DFT results

Σ11 (113) symmetric tilt grain boundary about the [1-10] axis in fluorite CoSi2, with Mg substituting for Co, 1.07 solute atoms per nm² by PBEsol (remark: not checked against measurements) → minimum E_seg with respect to an equivalent bulk CoSi2 site (negative if bound) -2.46 eV